DFT results

HfSnSe3 (P2_1/m) by rVV10 → lowest optical phonon at the zone centre (negative if imaginary) 38.72 cm⁻¹
Ga10FeLa2 (Fmmm), substitutional zinc on the gallium site (ZnGa) (site 2 of 4), 1/20 substitution by PBEsol (remark: not the ground state) → lattice constant a 5.987 Å, lattice constant b 6.031 Å, lattice constant c 26.63 Å, mean distance from the doped site to its 5 nearest neighbours 2.496 Å, change in volume per atom -0.535 %
Al2AgNi(110) (P4/mmm), slab thickness = 8.2 Å by LDA → work function 4.86 eV
AlZnTi2 (P4/mmm), neutral vacant titanium site (VTi), vs. pure elements, 32 atoms/cell by r2SCAN+D3(BJ)-ATM → formation energy 2.13 eV
In3NAsSb (Imm2), Cd substituting for In (site 1 of 3), 1 in 15 by HSEsol → density of states within about 0.4 eV of the Fermi level 0.108 states/eV per atom
Al7Cu2NiPt2 (Cm), substitutional gold on the copper site (AuCu) (next to 8 Al), doped with 25% gold by PBEsol → density of states within about 0.4 eV of the Fermi level 0.416 states/eV per atom
TiHf2C3 (P-3m1), substitutional silicon on the carbon site (SiC) (site 3 of 4), 1/24 substitution by MS-PBEl (remark: doubtful: it includes the strain energy of another functional's geometry) → substitution energy 3.69 eV
Ni2PtGe4(10-11) (R-3m), slab thickness = 9.8 Å by r2SCAN-L → density of states within about 0.2 eV of the Fermi level 0.447 states/eV per atom
Ni2CoFe2Mn (P4mm) by MEAM (force field) → elastic constant C44 81.15 GPa, Poisson's ratio (Hill average) 0.342, longitudinal speed of sound in a polycrystal 5.676 km/s, transverse speed of sound in a polycrystal 2.779 km/s, elastic Debye temperature 411.6 K
AgMo7 (C2/m) by PBEsol → density of states within about 0.4 eV of the Fermi level 0.726 states/eV per atom
ZrHfS2Se2 (P2_1/m), neutral vacant hafnium site (VHf), 24-atom supercell by LDA → calculated widest gap near the Fermi level 0.617 eV, calculated gap between filled and empty levels 0.617 eV
Sb2STe2 (R-3m), two-dimensional crystal, 1 monolayer by LDA → mean electron effective mass 0.09 electron masses